First-principles data

1. La$_3$Cu$_9$Al$_2$ (#71): DFT-r2SCAN average energy of a set of vacancies 0.87 eV